Q: What does PBE give for lithium tantalate (LiTaO<sub>3</sub>) (Amm2)?
A: The formation energy is -2.64 eV per atom.
Experimentally, LiTaO3 (hexagonal, R3c) has a formation enthalpy of -1419.2 kJ/mol (298 K).

Q: What does PBEsol give for NiAl<sub>6</sub> (R-3m) (-1.2% (0001) biaxial strain)?
A: The lattice constant a is 2.781 Å, the lattice constant c is 46.39 Å, the density is 3.537 g/cm³, the mean distance to the nearest neighbour is 2.639 Å, the shortest distance from Al to its first shell of neighbours is 2.451 Å and the longest distance from Al to its first shell of neighbours is 2.874 Å.

Task: estimate the PBE result for Si2GeSb4 (P21/m).
Answer: volume 33.0 Å³ per atom

Task: estimate the revPBE result for wurtzite AlN (P63mc).
Answer: electron effective mass 0.29 electron masses

Q: What does HSE06+D4 give for Mg6ZnO7 (R-3m) (+2% uniaxial strain along [11-20])?
A: The computed band gap is 5.27 eV.

Task: estimate the LDA result for Os<sub>2</sub>FeSn (Fm-3m) (remark: without LO-TO splitting).
Answer: highest zone-center phonon 221 cm⁻¹

Q: What does PET-MAD-S 1.6 (machine-learned potential) give for Al<sub>3</sub>PAsSb (P3m1) (at 2 gigapascals) (remark: without LO-TO splitting)?
A: The highest zone-center phonon is 429 cm⁻¹.

Q: What does r2SCAN give for InBN2 (P3m1) (at 4 GPa)?
A: The computed smallest direct gap is 1.203 eV.

Task: estimate the MACE-MPA-0 (machine-learned potential) result for In<sub>8</sub>P<sub>7</sub>As (R3).
Answer: volume 24.8 Å³ per atom

Q: What does PBEsol give for Ge3Si3N8 (P-6)?
A: The lattice constant a is 7.864 Å, the lattice constant c is 3.006 Å, the density is 4.272 g/cm³ and the mean distance to the nearest neighbour is 1.772 Å.

Task: estimate the optB88-vdW result for Mg<sub>2</sub>Cu<sub>5</sub> (I4/mmm) (+3% (001) biaxial strain).
Answer: density of states within about 0.2 eV of the Fermi level 0.329 states/eV per atom

Task: estimate the PET-OMAD-S (machine-learned potential) result for alpha-titanium (P6<sub>3</sub>/mmc).
Answer: shear modulus (Hill average) 47.73 GPa, Young's modulus (Hill average) 124.9 GPa, elastic constant C11 174.6 GPa, elastic constant C12 79.09 GPa, elastic constant C13 68.98 GPa and elastic constant C33 195.8 GPa
When Ti (P63/mmc) is measured, the shear modulus is 45.6 GPa (α), the Young's modulus is 107 GPa (>99% pure), the C11 is 162.4 GPa (α, hexagonal close-packed, single crystal, 298 K, adiabatic), the C12 is 92 GPa (hcp), the C13 is 66 GPa (single crystal) and the C33 is 181 GPa (hcp).